Calculated properties

With AM05, we obtain for Ga-site Sn (Sn_Ga) in hexagonal MgPd2Ga (P63/mmc, hexagonal) (1/8 substitution) a mean density of states in a window of roughly ±0.4 eV centred on E_F of 0.396 states/eV per atom.
With HSEsol, we obtain for Ti substituting for Hf in HfPd5Al (P4/mmm) (25% Ti) a mean density of states in a window of roughly ±0.4 eV centred on E_F of 0.148 states/eV per atom.
With GGA-PBEsol, we obtain for B1 InN a mean density of states in a window of roughly ±0.4 eV centred on E_F of 0.179 states/eV per atom.
With r²SCAN, we obtain for a neutral La vacancy (V_La) (next to 3 Au, 2 Ir and 1 Pd) in rhombohedral La8Ir3PdAu4 (R-3m, rhombohedral) (supercell size: 32 atoms) a mean density of states in a window of roughly ±0.4 eV centred on E_F of 0.610 states/eV per atom.
With HSE, we obtain for Pt-site Au (Au_Pt) in orthorhombic Zr4PtGa3 (Pmm2, orthorhombic) (1/4 substitution) a mean density of states in a window of roughly ±0.4 eV centred on E_F of 0.493 states/eV per atom.
With GGA-PBEsol, we obtain for Pt-site Cu (Cu_Pt) (site 3 of 4) in tetragonal MoPt9In2 (P4/mmm, tetragonal) (1/18 substitution) a mean density of states in a window of roughly ±0.4 eV centred on E_F of 0.589 states/eV per atom.
With HSE, we obtain for a neutral O interstitial (O_i) in monoclinic V2W3N5 (Cm, monoclinic) (supercell size: 30 atoms) a mean density of states in a window of roughly ±0.4 eV centred on E_F of 0.345 states/eV per atom.
Calculations on a neutral Cu vacancy (V_Cu) (next to 2 Cu and 10 Ni) in monoclinic Ni8Cu3 (C2/m, monoclinic) (supercell size: 33 atoms) with N12 yield a mean density of states in a window of roughly ±0.4 eV centred on E_F of 1.499 states/eV per atom, a DOS spin polarization near E_F of -43.23 %, a total magnetic moment per cell of 10.39 μ_B and a largest on-site spin moment of 0.562 μ_B.
With HSE, we obtain for orthorhombic Ca2AgGa3Ge4 (C222, orthorhombic) a mean density of states in a window of roughly ±0.4 eV centred on E_F of 0.242 states/eV per atom.
Calculations on Mo4Co3 (P6/mmm) with r²SCAN+rVV10 yield a mean density of states in a window of roughly ±0.4 eV centred on E_F of 1.019 states/eV per atom.
Calculations on a neutral Sn antisite on the Sr site (Sn_Sr) in tetragonal Sr2Ni4SnSb3 (P-4m2, tetragonal) (supercell size: 30 atoms) with GGA-PBEsol yield a mean density of states in a window of roughly ±0.4 eV centred on E_F of 0.558 states/eV per atom.
With HSE, we obtain for Sn-site In (In_Sn) (site 3 of 5) in orthorhombic Sn5Ge9 (Imm2, orthorhombic) (1/10 substitution) a mean density of states in a window of roughly ±0.4 eV centred on E_F of 0.130 states/eV per atom.
With HSE12, we obtain for Ca-site Sc (Sc_Ca) in monoclinic Ca4AlSn3 (C2/c, monoclinic) (1/16 substitution) a mean density of states in a window of roughly ±0.4 eV centred on E_F of 0.199 states/eV per atom.
With TM, we obtain for hexagonal Ta2NbV3N6 (P-6, hexagonal) a mean density of states in a window of roughly ±0.4 eV centred on E_F of 0.262 states/eV per atom.
With optB88-vdW, we obtain for a neutral O interstitial in Ta5NbAs3P3 (P3m1) (36-atom cell) a mean density of states in a window of roughly ±0.4 eV centred on E_F of 0.190 states/eV per atom.
With r²SCAN+SOC, we obtain for C-site N (N_C) in hexagonal Ti4ZnGeC2 (P-6m2, hexagonal) (1/8 substitution) a mean density of states in a window of roughly ±0.4 eV centred on E_F of 0.451 states/eV per atom.
Calculations on In-site Sn (Sn_In) in rhombohedral Pd4In3 (R-3, rhombohedral) (1/12 substitution) with r²SCAN+SOC yield a mean density of states in a window of roughly ±0.4 eV centred on E_F of 0.331 states/eV per atom.
With AM05, we obtain for Rh-site Ag (Ag_Rh) in tetragonal BaRhB (P4/nmm, tetragonal) (1/8 substitution) a mean density of states in a window of roughly ±0.4 eV centred on E_F of 0.644 states/eV per atom.
Calculations on trigonal SnPt3Se8 (P-3m1, trigonal) with vdW-DF2 yield a mean density of states in a window of roughly ±0.4 eV centred on E_F of 0.179 states/eV per atom.
With N12, we obtain for Y4AsSe3 (Pm-3m) a mean density of states in a window of roughly ±0.4 eV centred on E_F of 0.460 states/eV per atom.
With r²SCAN, we obtain for Ti-site Pb (Pb_Ti) (8-fold site) in hexagonal Ti5Sn3 (P63/mcm, hexagonal) (1/20 substitution) a mean density of states in a window of roughly ±0.4 eV centred on E_F of 0.867 states/eV per atom.
With HSE, we obtain for a neutral Al vacancy (V_Al) in tetragonal Y2PtAl (P4/mmm, tetragonal) (supercell size: 32 atoms) a mean density of states in a window of roughly ±0.4 eV centred on E_F of 0.416 states/eV per atom.
Calculations on W substituting for Ta in TaNb2Ru5 (Pbam) (1 in 4) with HSEsol yield a mean density of states in a window of roughly ±0.4 eV centred on E_F of 0.326 states/eV per atom.
Calculations on trigonal Zr3IrRhNiAl3 (P3, trigonal) with DFT-LDA yield a mean density of states in a window of roughly ±0.4 eV centred on E_F of 0.540 states/eV per atom.
With DFT-LDA, we obtain for As substituting for Si (4-fold site) in CaNiSi2 (C2/c) (1 in 16) a mean density of states in a window of roughly ±0.4 eV centred on E_F of 0.411 states/eV per atom.
Calculations on cubic BaPdIn (P213, cubic) with TM yield a mean density of states in a window of roughly ±0.4 eV centred on E_F of 0.670 states/eV per atom.
Calculations on Pd6Au5In (Immm) with r²SCAN yield a mean density of states in a window of roughly ±0.4 eV centred on E_F of 0.416 states/eV per atom.
With rVV10, we obtain for vanadium-site Ta (Ta_V) (site 2 of 2) in monoclinic Mo2V2S3Se5 (Pm, monoclinic) (1/4 substitution) a mean density of states in a window of roughly ±0.4 eV centred on E_F of 0.578 states/eV per atom.
With WC, we obtain for Mo-site Cr (Cr_Mo) (next to 2 Mo, 4 Nb and 2 Ti) in tetragonal TiNb2Mo5 (I4/mmm, tetragonal) (x_Cr = 5%) (remark: doubtful: the k-mesh, or the interpolation on it, may be too coarse) a mean density of states in a window of roughly ±0.4 eV centred on E_F of 0.809 states/eV per atom.
With HSE, we obtain for rhombohedral ScPt2Zn2Ga2 (R-3m, rhombohedral) a mean density of states in a window of roughly ±0.4 eV centred on E_F of 0.347 states/eV per atom.
Calculations on a neutral vanadium antisite on the Cr site in cubic V2MoCr (Fm-3m, cubic) (supercell size: 32 atoms) with HSE12s yield a mean density of states in a window of roughly ±0.4 eV centred on E_F of 0.872 states/eV per atom.
With OFR2, we obtain for W (Pm-3n) a mean density of states in a window of roughly ±0.4 eV centred on E_F of 0.421 states/eV per atom.